crystal & symmetry & system & functional & remark & result \\
\hline
MgPt$_{3}$ & Cmmm & neutral Mg antisite on the Pt site (next to 4 Mg and 8 Pt), calculated in a cell of 32 atoms & optB88-vdW & - & density of states within about 0.4 eV of the Fermi energy 0.590 states/eV per atom \\
Sr3MnN3 & Cmcm & neutral N interstitial, 28-atom cell, from the pure elements & HSE06 & doubtful: it includes the strain energy of another functional's geometry & formation energy E$_{f}$ 0.75 eV \\
TiTaMn & - & (110)-oriented slab, approx. thickness 11 Å, V instead of the outermost Mn & PBEsol & - & work function 4.82 eV \\
PtNi$_{5}$Al$_{6}$ & Pmmm & - & SOGGA11 & - & density of states within about 0.4 eV of the Fermi energy 0.442 states/eV per atom \\